At the rev-vdW-DF2 level, a bilayer of GaSe-type Ga2SSe (S-Ga-Ga-Se from the bottom) on GaSe in AbbA BaaB stacking (sites lettered from the bottom, anions in capitals, strained to a common lattice) (remark: not checked against measurements) shows a change in electrostatic potential from the bottom vacuum to the top vacuum of 235.5 mV, a frequency of the shearing vibration between rigid layers of 13.1 cm⁻¹ and an interlayer breathing mode frequency in the rigid-layer approximation of 26.8 cm⁻¹.
At the rev-vdW-DF2 level, a bilayer of GaSe-type GaInS2 (S-In-Ga-S from the bottom) on PtSe2 in AbC CaaC stacking (sites lettered from the bottom, anions in capitals, strained to a common lattice) (remark: not checked against measurements) shows a change in electrostatic potential from the bottom vacuum to the top vacuum of 323.2 mV.
According to rev-vdW-DF2, a HfS$_{2}$-supported PtSSe layer (Se-Pt-S bottom to top) in the registry halfway between AbC AbC and AbC BcA (site order bottom to top, uppercase = anion, coherently strained layers) (remark: not checked against measurements) has a change in electrostatic potential from the bottom vacuum to the top vacuum of -671.1 mV.
At the optB86b-vdW level, a bilayer of GaSe-type Ga2SSe (Se-Ga-Ga-S from the bottom) on GaS in AbbA BccB stacking (sites lettered from the bottom, anions in capitals, strained to a common lattice) (remark: not checked against measurements) shows a change in electrostatic potential from the bottom vacuum to the top vacuum of -255.0 mV, a frequency of the shearing vibration between rigid layers of 14.1 cm⁻¹ and an interlayer breathing mode frequency in the rigid-layer approximation of 28.2 cm⁻¹.
According to HSE06-D3(BJ) on r²SCAN+rVV10 geometries, a SnSe$_{2}$-supported SnSSe layer (S-Sn-Se upward) in AbC CaB registry (site order bottom to top, uppercase = anion, coherently strained layers) (remark: not checked against measurements) has a change in electrostatic potential from the bottom vacuum to the top vacuum of 336.4 mV.
At the HSE06-D3(BJ) on r²SCAN+rVV10 geometries level, a bilayer of ZrSSe (Se-Zr-S from the bottom) on ZrS2 in AbC BcA stacking (sites lettered from the bottom, anions in capitals, strained to a common lattice) (remark: not checked against measurements) shows a change in electrostatic potential from the bottom vacuum to the top vacuum of 64.6 mV.
According to rev-vdW-DF2, a heterobilayer of HfSSe over GaSe, AbbA CbA stacked, with the HfSSe layer's Se, Hf and S planes in that order going up (site order bottom to top, uppercase = anion, coherently strained layers) (remark: not checked against measurements) has a change in electrostatic potential from the bottom vacuum to the top vacuum of -13.3 mV, a frequency of the shearing vibration between rigid layers of 15.1 cm⁻¹ and an interlayer breathing mode frequency in the rigid-layer approximation of 26.8 cm⁻¹.
According to HSE06-D3(BJ) on r²SCAN+rVV10 geometries, a bilayer of GaSe-type GaInSe2 (Se-In-Ga-Se from the bottom) on ZrSe2 in AbC BccB stacking (site order bottom to top, uppercase = anion, coherently strained layers) (remark: not checked against measurements) has a change in electrostatic potential from the bottom vacuum to the top vacuum of 278.4 mV.
At the rev-vdW-DF2 level, a bilayer of ZrSSe (S-Zr-Se from the bottom) in AbC BaC stacking (stacking written from the bottom layer up, anion sites capitalized) (remark: not checked against measurements) shows a change in electrostatic potential from the bottom vacuum to the top vacuum of -118.4 mV, a frequency of the shearing vibration between rigid layers of 15.0 cm⁻¹ and an interlayer breathing mode frequency in the rigid-layer approximation of 35.6 cm⁻¹.
At the HSE06-D3(BJ) on r²SCAN+rVV10 geometries level, a bilayer of HfSSe (S-Hf-Se from the bottom) midway between AbC AcB and AbC BaC stacking (stacking written from the bottom layer up, anion sites capitalized) (remark: not checked against measurements) shows a change in electrostatic potential from the bottom vacuum to the top vacuum of -78.6 mV.
At the HSE06-D3(BJ) on r²SCAN+rVV10 geometries level, bilayer of CdI$_{2}$-type ZnBr$_{2}$ on ZrS$_{2}$ in parallel AbC BcA stacking (sites lettered from the bottom) (site order bottom to top, uppercase = anion, coherently strained layers) (remark: not checked against measurements) shows a change in electrostatic potential from the bottom vacuum to the top vacuum of 38.4 mV.
According to rev-vdW-DF2, a bilayer of SnSSe (S-Sn-Se from the bottom) on GaSe midway between AbbA BaC and AbbA CbA stacking (site order bottom to top, uppercase = anion, coherently strained layers) (remark: not checked against measurements) has a change in electrostatic potential from the bottom vacuum to the top vacuum of 180.5 mV.
According to rev-vdW-DF2, an AbC BcA-stacked parallel CdCl$_{2}$-on-ZrSe$_{2}$ heterobilayer (site order bottom to top, uppercase = anion, coherently strained layers) (remark: not checked against measurements) has a change in electrostatic potential from the bottom vacuum to the top vacuum of 21.6 mV, a frequency of the shearing vibration between rigid layers of 12.7 cm⁻¹ and an interlayer breathing mode frequency in the rigid-layer approximation of 31.0 cm⁻¹.
According to rev-vdW-DF2, a bilayer of GaSe-type GaInSe2 (Se-Ga-In-Se from the bottom) midway between AbbA BccB and AbbA CaaC stacking (sites lettered from the bottom, anions in capitals) (remark: not checked against measurements) has a change in electrostatic potential from the bottom vacuum to the top vacuum of -364.5 mV.
At the optB86b-vdW level, a parallel bilayer of H-WTe2 on HfS2 in AbC CaC stacking (site order bottom to top, uppercase = anion, coherently strained layers) (remark: not checked against measurements; rough, as the gap is nearly or fully closed) shows a change in electrostatic potential from the bottom vacuum to the top vacuum of 468.4 mV.
According to HSE06-D3(BJ) on r²SCAN+rVV10 geometries, a bilayer of SnSSe (S-Sn-Se from the bottom) on ZrS2 in AbC BcA stacking (sites lettered from the bottom, anions in capitals, strained to a common lattice) (remark: not checked against measurements) has a change in electrostatic potential from the bottom vacuum to the top vacuum of 275.3 mV.